DFT results

alpha-UNa2O4, [100]–[010] shear strain: +4.5% / DFT (PBEsol) (remark: without LO-TO splitting) / top zone-centre optical mode: 749 1/cm